First-principles data

wurtzite AlN [P63mc], P on Al's site, neutral
functional: HSE06 hybrid DFT
on-site force constant of P (softest direction): 19.9 eV/Å²
on-site force constant of P (intermediate direction): 19.9 eV/Å²
on-site force constant of P (stiffest direction): 27.0 eV/Å²